Calculated properties

IrCoGa2 (Fm-3m), neutral Ir-on-Ga antisite, 32-atom cell by PBEsol+DMFT -> largest screened d-shell local moment in the paramagnetic phase 0.549 μB, largest instantaneous d-electron local moment 1.477 μB
orthorhombic Nb2WTiO8 (Cmmm) by PBEsol+DMFT -> largest screened d-shell local moment in the paramagnetic phase 0.132 μB, largest instantaneous d-electron local moment 1.418 μB, quasiparticle mass enhancement factor m*/mb 1.083
tetragonal V2Se (P4/nmm), substitutional Br on the Se site, 1 in 8 by PBEsol+DMFT -> largest screened d-shell local moment in the paramagnetic phase 0.333 μB, largest instantaneous d-electron local moment 1.952 μB
orthorhombic V2NbMoS8 (Imm2) by PBEsol+DMFT -> largest screened d-shell local moment in the paramagnetic phase 0.575 μB, largest instantaneous d-electron local moment 1.837 μB